{"compound": "clean Ru(0001)", "system": "surface Ru atom (bonded to 9 Ru, and to Mo of the adsorbate; level with the adsorbate-free surface's top heavy atom) beside reacted MoOCl4 (split into ClMoO (on Ru) and 3 × Cl (on Ru)), adsorbed at an areal density of 0.99/nm²", "method": "PBEsol ΔSCF on r²SCAN+rVV10 geometries", "remark": "its lab check passed, but had no case like this; other products may be lower", "Ru 3d5/2 BE (vs. EF, one-point calibration to experiment) [eV]": 279.88, "Ru 3d5/2 chemical shift referenced to the substrate's own Ru 3d5/2 line [eV]": -0.11}